DFT results

Crystal	Case	Method	Remark	Initial-state Zn 1s core-level binding energy shift relative to the Zn average in the defect-free film [eV]	Initial-state chemical shift of the Zn 1s XPS binding energy from the same atom's defect-free value [eV]
amorphous InGaZnO4 (a-InGaZnO4)	Zn atom (bonded to 5 O; 3.97 Å from the defect) at interstitial H (charge -1; as H on metal; nearest metals Zn at 1.7 Å, In at 1.9 Å, Zn at 2.4 Å, In at 3.1 Å and Ga at 3.5 Å)	r2SCAN meta-GGA	not checked against measurements; a learned potential made the glass; usually not the lowest form at this charge; without the cell's charged background, about 0.2 eV higher per unit of positive charge; with the core hole its sign may differ	-0.64	-0.20